Simulation summary

| Formula | Space group | Case | Method | Remark | Result |
|---|---|---|---|---|---|
| cubic GaAs (gallium monoarsenide) | #216 | Ga-site Be at the Ga core of the 90° Lomer dislocation, Burgers vector 1/2⟨110⟩, line along ⟨110⟩, glide plane (001), core structure: 5/7 ring, one defect per 16.0 Å of line | dielectric-dependent r²SCAN hybrid on r²SCAN geometries | the same calculation in r2SCAN missed its lab check in Si; may be much too strong, as the cell's other dislocations add to the shear; only the best place tried, as it's hardly bound or is repelled; includes the potential of a charged line, which depends on the cell; the crystal between the cell's cores is strongly sheared | dislocation binding energy of the defect with charge -1, positive if attractive -0.04 eV |
| cubic Nb (columbium) | #229 | Sn solute substituting for Nb at the edge dislocation with Burgers vector 1/2⟨111⟩, Burgers vector 1/2⟨111⟩, line along ⟨112⟩, glide plane (110), one defect per 8.0 Å of line | RPBE on PBEsol geometries | the same calculation in r2SCAN missed its lab check in other metals | E_b to the dislocation, positive if attractive 0.09 eV |